With r2SCAN, we obtain for a film of crystalline Ti3Mo on a-Al2O3, interfacial oxygen 2 nm⁻² (remark: a learned potential made the glass; this method failed its lab check) an effective work function of 3.700 eV. With r2SCAN, we obtain for a film of crystalline HfZrC2 on a-HfO2, interfacial oxygen 4.5 nm⁻² (remark: a learned potential made the glass; this method failed its lab check) an effective work function of 3.354 eV. Calculations on a film of crystalline VWC2 on a-Al2O3, interfacial oxygen 7 nm⁻² with r2SCAN (remark: a learned potential made the glass; this method failed its lab check) yield an effective work function of 4.830 eV. With r2SCAN, we obtain for a film of crystalline AgTa on a-Al2O3, interfacial oxygen 7 nm⁻² (remark: a learned potential made the glass; this method failed its lab check) an effective work function of 4.431 eV. Calculations on a film of Ti3Bi on a-HfO2 with r2SCAN (remark: a learned potential made the glass; this method failed a lab check: effective work function on HfO₂) yield an effective work function of 3.420 eV. With r2SCAN, we obtain for crystalline TaN on amorphous Al2O3 (remark: a learned potential made the glass; this method failed its lab check) an effective work function of 4.647 eV. Calculations on HfW on amorphous Al2O3 with r2SCAN (remark: a learned potential made the glass; this method failed a lab check: effective work function on HfO₂) yield an effective work function of 3.789 eV. With r2SCAN, we obtain for MoSi3 on amorphous HfO2 (remark: a learned potential made the glass; this method failed a lab check: effective work function on HfO₂) an effective work function of 3.831 eV. Calculations on a film of crystalline Ti3ZrC4 on a-HfO2 with r2SCAN (remark: a learned potential made the glass; this method failed its lab check) yield an effective work function of 4.548 eV. With r2SCAN, we obtain for a film of largely disordered Lu3Cu on a-HfO2, interfacial oxygen 4.5 nm⁻² (remark: a learned potential made the glass; this method failed its lab check) an effective work function of 3.381 eV. Calculations on a film of crystalline MoWN2 on a-Al2O3 with r2SCAN (remark: a learned potential made the glass; this method failed its lab check) yield an effective work function of 4.358 eV. With r2SCAN, we obtain for a film of crystalline NbScC2 on a-HfO2, interfacial oxygen 2 nm⁻² (remark: a learned potential made the glass; this method failed its lab check) an effective work function of 3.468 eV. Calculations on a film of crystalline HfVN2 on a-HfO2, interfacial oxygen 2 nm⁻² with r2SCAN (remark: a learned potential made the glass; this method failed its lab check) yield an effective work function of 3.904 eV. With r2SCAN, we obtain for a film of Cu3Ru on a-ZrO2 (remark: a learned potential made the glass; this method failed a lab check: effective work function on HfO₂) an effective work function of 4.093 eV. With r2SCAN, we obtain for crystalline Hf3ZrC4 on amorphous Al2O3 with 2 O/nm² between them (remark: a learned potential made the glass; this method failed its lab check) an effective work function of 5.346 eV. With r2SCAN, we obtain for Os3Al on amorphous HfO2 (remark: a learned potential made the glass; this method failed a lab check: effective work function on HfO₂) an effective work function of 4.041 eV.